Computed values

Within MACE-MPA-0 (machine-learned potential), C$_{5}$Si$_{4}$Zr (space group R3m, no. 160) is found to have an atomic volume of 11.7 Å³ per atom.